Task: estimate the RPBE on rescaled r2SCAN geometries result for a H interstitial defect (H_i) in TiSi2 in No. 70 (other low-energy H position, 2 Si + 2 Ti coordination, distance to nearest ideal Si site 1.50 Å) (remark: not checked against measurements).
Answer: ZPE-uncorrected site energy measured from the r2SCAN-preferred hydrogen site (coordination of 2 Si and 2 Ti) 0.09 eV